formula, symmetry, functional, net magnetization [μB per atom]
ScCuSi, "Pnma, orthorhombic", DFT (r2SCAN), 0.00
NaTa4O8, "Cm, monoclinic", DFT (r2SCAN), 0.00